First-principles data

| crystal | symmetry | case | theory | remark | result |
|---|---|---|---|---|---|
| MgCu2SiS4 | Pmn21 | Pt substituting for Cu, 6.25% Pt | r²SCAN | - | total magnetic moment per cell 1 μB; largest single-site spin moment (m_max) 0.334 μB |
| RbKAuSb | Amm2 | Ni substituting for Au (Ni_Au), 1 in 8 | GGA-PBEsol | - | total magnetic moment per cell 1 μB; largest single-site spin moment (m_max) 0.611 μB |
| K₂GeCl₆ | I4/m | neutral interstitial H atom (Hᵢ), 36-atom cell | r²SCAN | - | total magnetic moment per cell 1.001 μB; largest single-site spin moment (m_max) 0.277 μB |
| Li2B2S5 | Cmcm | C substituting for B, 1 in 8 | PBEsol+SOC | - | total magnetic moment per cell 1 μB; largest single-site spin moment (m_max) 0.284 μB; maximum absolute local orbital moment 0.000 μB |
| SiN₂ | Pa3̄ | vanadium substituting for Si, 1 in 16 | PBEsol+U | - | total magnetic moment per cell 0.999 μB; largest single-site spin moment (m_max) 1.238 μB |
| Mn₃WO₆ | R3 | neutral missing Mn atom (V_Mn) (site 2 of 3), 40-atom cell | TASK | - | total magnetic moment per cell 17 μB; largest single-site spin moment (m_max) 4.595 μB |
| LiSr₂Fe₂N₃ | C2/c | neutral missing Sr atom (V_Sr), 32-atom cell | HSE | - | total magnetic moment per cell 1.008 μB; largest single-site spin moment (m_max) 2.816 μB |
| MgV₂O₅ | Cmcm | W substituting for vanadium (W_V), 1 in 12 | r²SCAN | doubtful | total magnetic moment per cell 11 μB |
| AgAlO₂ | P6₃/mmc | Ni substituting for Ag (Ni_Ag), 1 in 8 | PBEsol+SOC | - | total magnetic moment per cell 1.001 μB; largest single-site spin moment (m_max) 0.736 μB; maximum absolute local orbital moment 0.222 μB |
| CuFeBr₂I₂ | C2 | neutral missing Cu atom (V_Cu), 30-atom cell | GGA-PBEsol | not the ground state | total magnetic moment per cell 24 μB; largest single-site spin moment (m_max) 3.478 μB |
| Ba₂LaNbO₆ | I4/m | neutral missing La atom (V_La), 40-atom cell | MS0 | - | total magnetic moment per cell 3 μB; largest single-site spin moment (m_max) 0.474 μB |
| LiLa2AuO2Te2 | P-4m2 | neutral Au-on-Te antisite, 32-atom cell | r2SCAN+D3(BJ) | doubtful | total magnetic moment per cell 0.333 μB; largest single-site spin moment (m_max) 0.027 μB |
| Mg₆ZrS₈ | I4/mmm | Sb substituting for S (Sb_S) (6-fold site), 1 in 16 | HSE | doubtful | total magnetic moment per cell 1 μB |
| ilmenite CoMnO₃ | - | neutral missing Mn atom (V_Mn), 40-atom cell | r2SCAN+rVV10 | - | total magnetic moment per cell 7 μB; largest single-site spin moment (m_max) 2.792 μB |
| H₂FePO₅ | C2/c | Mn substituting for Fe (Mn_Fe), 1 in 4 | optPBE-vdW | not the ground state | total magnetic moment per cell 19 μB; largest single-site spin moment (m_max) 4.047 μB |
| FeCoNiAl | F-43m | neutral Co vacancy, 32-atom cell | r²SCAN | doubtful | total magnetic moment per cell 41.06 μB |